Simulation summary

With r2SCAN, we obtain for tetragonal CuBiCl₄(112) (space group P4₁22) a surface energy of 0.2 J m-2.

Calculations on orthorhombic Pa₃O (space group Immm) with r2SCAN yield a computed E_g of 0.0 eV.

Calculations on orthorhombic GaNbSi(101) (space group Cmcm) with r2SCAN yield a surface energy of 1.8 J m-2.

With r2SCAN+rVV10, we obtain for K2MgS2 (space group Ibam) a volumetric mass density of 2.04 g/cm³ and a cohesive energy per atom of 3.49 eV/atom.

With r2SCAN, we obtain for monoclinic Li₂GeO₃ (space group C2/c) a rigidity modulus of 90 GPa and an elastic modulus of 218 GPa.

Calculations on monoclinic Y₈Rh₅O₁₂H₄Se₄S₄(001) (space group P2/m) with r2SCAN+D4 yield a surface energy of 0.2 J m-2.

Calculations on elpasolite FeNaRb₂F₆ with r2SCAN+U yield a Wulff-shape surface energy Σγ_hkl A_hkl/ΣA_hkl of 0.51 J m-2, a flatness of the Wulff construction of 1, an elongation ratio of the Wulff shape of 1, a sphericity of the Wulff shape of 0.98 and a ΔE_f (5 nm particle) of -2.916 eV/atom.

Calculations on triclinic Zr₃TeO₈(111) (space group P1) with r2SCAN yield a surface energy of 1.1 J m-2.